Relaxed structures from a DFT study of Ar at the coincidence interface of Mo(110) with TiN(001)

They can include metastable forms and reference structures, such as a clean host or a free molecule. Learned potentials proposed many of the starting structures, and made any amorphous part.

A slab (ArMo69N40Ti40), relaxed in r2SCAN with the first 32 atoms held:
150
Lattice="8.1857 0 0 1.819 10.29 0 0 0 33.25" pbc="T T F"
N 4.089 0.005 12.863
N 6.086 2.062 12.922
N 3.911 8.238 12.922
N 8.182 0.005 13.041
Ti 6.168 0.064 13.035
Ti 4.034 2.011 12.991
Ti 6.02 4.098 13.034
Ti 3.977 6.202 13.034
Ti 5.963 8.289 12.991
Ti 3.829 10.236 13.035
N 2.019 2.01 13.082
Ti 8.172 2.113 13.133
N 4.009 4.092 13.115
N 8.086 4.113 13.121
Ti 1.993 4.152 13.093
Ti 8.005 6.148 13.093
N 1.911 6.187 13.121
N 5.988 6.208 13.115
Ti 1.825 8.187 13.133
N 7.979 8.29 13.082
Mo 4.084 3.924 15.32
Mo 5.913 6.376 15.32
Mo 2.296 1.404 15.428
Mo 7.701 8.896 15.428
Mo 7.676 1.217 15.636
Mo 5.024 1.285 15.592
Mo 6.889 3.854 15.612
Mo 3.108 6.446 15.612
Mo 4.973 9.015 15.592
Mo 2.321 9.083 15.636
Mo 1.295 3.851 15.683
Mo 8.702 6.449 15.683
N 2.042 0.005 6.498
N 6.136 0.005 6.498
N 4.043 2.067 6.505
N 8.138 2.067 6.509
N 1.952 4.123 6.532
N 6.045 4.124 6.524
N 3.952 6.176 6.524
N 8.045 6.177 6.532
N 1.859 8.233 6.509
N 5.954 8.233 6.505
Ti 4.089 0.005 6.669
Ti 8.182 0.005 6.69
Ti 1.997 2.068 6.703
Ti 6.091 2.07 6.685
Ti 3.998 4.125 6.712
Ti 8.091 4.125 6.714
Ti 1.906 6.175 6.714
Ti 5.999 6.176 6.712
Ti 3.906 8.23 6.685
Ti 8 8.232 6.703
Ti 2.038 0.005 8.713
N 4.089 0.005 8.676
Ti 6.14 0.005 8.713
N 8.182 0.005 8.716
N 1.997 2.065 8.735
Ti 4.042 2.066 8.722
N 6.092 2.065 8.701
Ti 8.14 2.064 8.722
Ti 1.952 4.121 8.746
Ti 6.044 4.125 8.739
N 8.091 4.122 8.747
N 1.906 6.178 8.747
Ti 3.953 6.175 8.739
Ti 8.045 6.179 8.746
Ti 1.857 8.236 8.722
N 3.905 8.235 8.701
Ti 5.956 8.234 8.722
N 8 8.235 8.735
N 3.998 4.122 8.751
N 5.999 6.178 8.752
Ti 4.089 0.005 10.83
Ti 6.102 2.06 10.843
Ti 3.895 8.24 10.843
N 2.038 0.005 10.871
N 6.14 0.005 10.871
Ti 8.182 0.005 10.862
Ti 1.989 2.057 10.879
N 4.042 2.064 10.872
N 8.141 2.062 10.904
N 1.95 4.12 10.931
Ti 3.994 4.117 10.908
N 6.047 4.125 10.903
Ti 8.098 4.114 10.885
Ti 1.899 6.187 10.885
N 3.951 6.176 10.903
Ti 6.003 6.183 10.909
N 8.047 6.18 10.932
N 1.856 8.238 10.904
N 5.956 8.236 10.872
Ti 8.008 8.243 10.879
Mo 4.088 0.004 17.674
Mo 3.177 2.604 17.727
Mo 5.878 2.58 17.71
Mo 4.997 5.149 17.711
Mo 4.115 7.717 17.713
Mo 6.821 7.695 17.734
Mo 1.367 0.044 17.776
Mo 0.459 2.552 17.794
Mo 2.299 5.145 17.769
Mo 7.695 5.157 17.769
Mo 9.538 7.747 17.786
Mo 8.631 10.252 17.774
Mo 2.292 1.279 19.973
Mo 5.002 1.29 19.966
Mo 7.71 1.296 19.976
Mo 1.356 3.857 19.977
Mo 4.093 3.858 19.967
Mo 6.807 3.873 19.969
Mo 3.182 6.431 19.977
Mo 5.894 6.441 19.973
Mo 8.643 6.431 19.984
Mo 2.284 9.006 19.987
Mo 5.002 9.006 19.977
Mo 7.707 9.008 19.978
Mo 1.343 0.015 22.198
Mo 3.179 2.568 22.194
Mo 5.888 2.557 22.201
Mo 8.639 2.576 22.182
Mo 7.723 5.145 22.189
Mo 2.287 5.162 22.209
Mo 5.003 5.159 22.214
Mo 1.365 7.722 22.212
Mo 4.105 7.74 22.225
Mo 6.83 7.709 22.203
Mo 5.888 10.28 22.231
Mo 8.629 10.287 22.21
Mo 7.703 1.286 24.42
Mo 1.373 3.856 24.421
Mo 4.102 3.863 24.437
Mo 6.826 3.852 24.427
Mo 5.882 6.45 24.432
Mo 8.61 6.453 24.435
Mo 5.023 8.993 24.374
Mo 7.715 9.016 24.427
Mo 2.262 1.278 24.46
Mo 4.976 1.281 24.469
Mo 3.179 6.45 24.472
Mo 2.3 8.982 24.458
Mo 9.482 7.705 26.414
Mo 6.916 0.024 26.517
Mo 3.143 2.62 26.538
Mo 5.912 2.632 26.509
Mo 2.28 5.085 26.525
Mo 5.001 5.065 26.495
Mo 7.755 5.118 26.478
Mo 1.162 0.124 26.571
Mo 0.472 2.563 26.594
Ar 4.555 9.293 28.708

A slab (Mo70N40Ti40), relaxed in r2SCAN with the first 32 atoms held:
150
Lattice="8.1857 0 0 1.819 10.29 0 0 0 33.25" pbc="T T F"
N 4.089 0.005 12.863
N 6.086 2.062 12.922
N 3.911 8.238 12.922
N 8.182 0.005 13.041
Ti 6.168 0.064 13.035
Ti 4.034 2.011 12.991
Ti 6.02 4.098 13.034
Ti 3.977 6.202 13.034
Ti 5.963 8.289 12.991
Ti 3.829 10.236 13.035
N 2.019 2.01 13.082
Ti 8.172 2.113 13.133
N 4.009 4.092 13.115
N 8.086 4.113 13.121
Ti 1.993 4.152 13.093
Ti 8.005 6.148 13.093
N 1.911 6.187 13.121
N 5.988 6.208 13.115
Ti 1.825 8.187 13.133
N 7.979 8.29 13.082
Mo 4.084 3.924 15.32
Mo 5.913 6.376 15.32
Mo 2.296 1.404 15.428
Mo 7.701 8.896 15.428
Mo 7.676 1.217 15.636
Mo 5.024 1.285 15.592
Mo 6.889 3.854 15.612
Mo 3.108 6.446 15.612
Mo 4.973 9.015 15.592
Mo 2.321 9.083 15.636
Mo 1.295 3.851 15.683
Mo 8.702 6.449 15.683
N 2.042 0.005 6.498
N 6.136 0.005 6.498
N 4.043 2.067 6.505
N 8.138 2.067 6.509
N 1.952 4.123 6.532
N 6.045 4.124 6.524
N 3.952 6.176 6.524
N 8.045 6.177 6.532
N 1.859 8.233 6.509
N 5.954 8.233 6.505
Ti 4.089 0.005 6.669
Ti 8.182 0.005 6.69
Ti 1.997 2.068 6.703
Ti 6.091 2.07 6.685
Ti 3.998 4.125 6.712
Ti 8.091 4.125 6.714
Ti 1.906 6.175 6.714
Ti 5.999 6.176 6.712
Ti 3.906 8.23 6.685
Ti 8 8.232 6.703
Ti 2.038 0.005 8.713
N 4.089 0.005 8.676
Ti 6.14 0.005 8.713
N 8.182 0.005 8.716
N 1.997 2.065 8.735
Ti 4.042 2.066 8.722
N 6.092 2.065 8.701
Ti 8.14 2.064 8.722
Ti 1.952 4.121 8.746
Ti 6.044 4.125 8.739
N 8.092 4.122 8.747
N 1.906 6.178 8.746
Ti 3.953 6.176 8.739
Ti 8.045 6.179 8.746
Ti 1.857 8.236 8.722
N 3.905 8.235 8.701
Ti 5.956 8.235 8.722
N 8.001 8.235 8.735
N 3.998 4.122 8.751
N 6 6.178 8.751
Ti 4.089 0.005 10.83
Ti 6.102 2.06 10.843
Ti 3.895 8.24 10.843
N 2.038 0.005 10.871
N 6.14 0.005 10.871
Ti 8.182 0.005 10.862
Ti 1.989 2.057 10.879
N 4.042 2.064 10.872
N 8.141 2.062 10.904
N 1.95 4.12 10.931
Ti 3.994 4.117 10.909
N 6.047 4.124 10.903
Ti 8.098 4.113 10.886
Ti 1.899 6.187 10.885
N 3.951 6.176 10.903
Ti 6.003 6.183 10.909
N 8.047 6.18 10.932
N 1.856 8.238 10.904
N 5.955 8.236 10.872
Ti 8.008 8.243 10.878
Mo 4.087 0.003 17.673
Mo 3.175 2.601 17.73
Mo 5.878 2.578 17.712
Mo 4.996 5.148 17.713
Mo 4.114 7.716 17.716
Mo 6.82 7.694 17.733
Mo 1.366 0.042 17.773
Mo 0.454 2.551 17.796
Mo 2.297 5.142 17.764
Mo 7.694 5.157 17.765
Mo 9.539 7.745 17.791
Mo 8.629 10.25 17.772
Mo 2.291 1.279 19.972
Mo 5.005 1.287 19.963
Mo 7.716 1.287 19.972
Mo 1.349 3.86 19.976
Mo 4.084 3.862 19.963
Mo 6.801 3.869 19.978
Mo 3.185 6.43 19.984
Mo 5.897 6.435 19.974
Mo 8.639 6.43 19.987
Mo 2.276 9.008 19.982
Mo 4.999 9.002 19.972
Mo 7.704 9.006 19.977
Mo 1.349 -0.001 22.2
Mo 3.179 2.574 22.182
Mo 5.896 2.568 22.182
Mo 8.638 2.575 22.179
Mo 7.722 5.144 22.204
Mo 2.28 5.153 22.221
Mo 5.004 5.157 22.22
Mo 4.087 7.724 22.211
Mo 6.813 7.713 22.212
Mo 9.537 7.716 22.209
Mo 5.892 10.277 22.218
Mo 8.627 10.284 22.218
Mo 2.246 1.293 24.436
Mo 4.971 1.284 24.446
Mo 7.706 1.278 24.437
Mo 1.367 3.86 24.439
Mo 4.108 3.858 24.449
Mo 6.834 3.851 24.437
Mo 5.87 6.447 24.444
Mo 8.598 6.463 24.447
Mo 2.3 8.971 24.449
Mo 5.022 8.984 24.443
Mo 3.173 6.451 24.468
Mo 7.719 8.981 24.468
Mo 9.53 7.706 26.441
Mo 6.86 0.023 26.517
Mo 1.341 0.051 26.501
Mo 4.094 0.11 26.496
Mo 4.978 5.034 26.501
Mo 2.221 5.125 26.521
Mo 7.729 5.084 26.501
Mo 3.173 2.56 26.556
Mo 5.9 2.58 26.555
Mo 8.634 2.569 26.584

A slab (ArMo70N40Ti40), relaxed in r2SCAN with the first 32 atoms held:
151
Lattice="8.1857 0 0 1.819 10.29 0 0 0 33.25" pbc="T T F"
N 4.089 0.005 12.863
N 6.086 2.062 12.922
N 3.911 8.238 12.922
N 8.182 0.005 13.041
Ti 6.168 0.064 13.035
Ti 4.034 2.011 12.991
Ti 6.02 4.098 13.034
Ti 3.977 6.202 13.034
Ti 5.963 8.289 12.991
Ti 3.829 10.236 13.035
N 2.019 2.01 13.082
Ti 8.172 2.113 13.133
N 4.009 4.092 13.115
N 8.086 4.113 13.121
Ti 1.993 4.152 13.093
Ti 8.005 6.148 13.093
N 1.911 6.187 13.121
N 5.988 6.208 13.115
Ti 1.825 8.187 13.133
N 7.979 8.29 13.082
Mo 4.084 3.924 15.32
Mo 5.913 6.376 15.32
Mo 2.296 1.404 15.428
Mo 7.701 8.896 15.428
Mo 7.676 1.217 15.636
Mo 5.024 1.285 15.592
Mo 6.889 3.854 15.612
Mo 3.108 6.446 15.612
Mo 4.973 9.015 15.592
Mo 2.321 9.083 15.636
Mo 1.295 3.851 15.683
Mo 8.702 6.449 15.683
Ar 8.085 4.13 3.317
N 2.042 0.005 6.499
N 6.136 0.005 6.499
N 4.043 2.066 6.505
N 8.138 2.066 6.51
N 1.953 4.123 6.533
N 6.044 4.124 6.525
N 3.952 6.176 6.524
N 8.045 6.178 6.533
N 1.859 8.233 6.509
N 5.954 8.233 6.505
Ti 4.089 0.005 6.67
Ti 8.182 0.005 6.69
Ti 1.998 2.067 6.703
Ti 6.091 2.069 6.687
Ti 3.998 4.125 6.712
Ti 8.091 4.125 6.711
Ti 1.907 6.175 6.715
Ti 5.999 6.176 6.713
Ti 3.906 8.231 6.686
Ti 8 8.232 6.703
Ti 2.038 0.004 8.714
N 4.089 0.005 8.677
Ti 6.14 0.006 8.714
N 8.182 0.005 8.716
N 1.997 2.065 8.735
Ti 4.042 2.066 8.723
N 6.092 2.065 8.701
Ti 8.14 2.065 8.721
Ti 1.951 4.121 8.745
Ti 6.046 4.125 8.738
N 8.092 4.122 8.749
N 1.906 6.178 8.747
Ti 3.953 6.175 8.74
Ti 8.045 6.178 8.745
Ti 1.857 8.235 8.722
N 3.905 8.235 8.701
Ti 5.956 8.234 8.723
N 8.001 8.235 8.735
N 3.998 4.122 8.751
N 5.999 6.178 8.752
Ti 4.089 0.005 10.83
Ti 6.102 2.06 10.843
Ti 3.895 8.24 10.843
N 2.038 0.005 10.872
N 6.14 0.005 10.872
Ti 8.182 0.005 10.862
Ti 1.989 2.057 10.879
N 4.042 2.064 10.872
N 8.141 2.062 10.905
N 1.951 4.12 10.932
Ti 3.994 4.117 10.91
N 6.046 4.125 10.903
Ti 8.098 4.113 10.885
Ti 1.9 6.186 10.885
N 3.951 6.176 10.903
Ti 6.003 6.183 10.909
N 8.047 6.18 10.932
N 1.856 8.238 10.904
N 5.956 8.236 10.872
Ti 8.008 8.243 10.88
Mo 4.089 0.005 17.677
Mo 3.177 2.599 17.727
Mo 5.879 2.579 17.711
Mo 4.999 5.15 17.71
Mo 4.118 7.72 17.711
Mo 6.82 7.7 17.727
Mo 1.367 0.045 17.778
Mo 0.46 2.551 17.789
Mo 2.304 5.143 17.767
Mo 7.693 5.157 17.767
Mo 9.538 7.749 17.789
Mo 8.63 10.255 17.778
Mo 2.294 1.281 19.977
Mo 4.994 1.294 19.978
Mo 7.707 1.289 19.986
Mo 1.357 3.856 19.975
Mo 4.102 3.859 19.971
Mo 6.817 3.865 19.973
Mo 3.18 6.435 19.973
Mo 5.895 6.44 19.971
Mo 8.64 6.443 19.975
Mo 2.29 9.01 19.986
Mo 5.003 9.006 19.978
Mo 7.703 9.019 19.977
Mo 1.355 0.01 22.209
Mo 6.823 -0.001 22.209
Mo 0.462 2.577 22.198
Mo 3.175 2.584 22.21
Mo 5.883 2.556 22.211
Mo 4.999 5.15 22.195
Mo 7.719 5.138 22.184
Mo 2.278 5.161 22.184
Mo 4.114 7.744 22.21
Mo 6.822 7.715 22.21
Mo 9.535 7.722 22.199
Mo 4.089 0.005 22.25
Mo 2.282 1.272 24.448
Mo 7.692 1.313 24.428
Mo 1.339 3.866 24.418
Mo 4.106 3.856 24.438
Mo 6.825 3.875 24.383
Mo 3.172 6.424 24.383
Mo 5.892 6.444 24.436
Mo 8.658 6.433 24.418
Mo 2.305 8.986 24.428
Mo 7.715 9.028 24.448
Mo 4.992 1.313 24.473
Mo 5.006 8.987 24.472
Mo 3.042 2.577 26.51
Mo 8.609 2.614 26.515
Mo 1.388 7.685 26.515
Mo 6.952 7.723 26.508
Mo 1.165 0.108 26.578
Mo 2.332 5.088 26.56
Mo 7.664 5.21 26.559
Mo 8.831 10.191 26.577
Mo 5.409 4.011 26.75
Mo 4.59 6.281 26.748
